Task: estimate the DFT (r2SCAN) result for Sr$_{2}$Pd$_{4}$SnAs$_{3}$ (P$\bar{4}$m2, No. 115).
Answer: modulus of rigidity (G) 25.8 GPa, elastic modulus 70.8 GPa, Poisson coefficient 0.37, crystal density 7.58 g/cm3, K 89.6 GPa and elastic anisotropy (universal index) 0.45

Task: estimate the DFT (r2SCAN) result for GdPtP (P$\bar{6}$m2, No. 187).
Answer: modulus of rigidity (G) 52.9 GPa, elastic modulus 140 GPa, Poisson coefficient 0.33, crystal density 10.9 g/cm3, K 128 GPa and elastic anisotropy (universal index) 0.26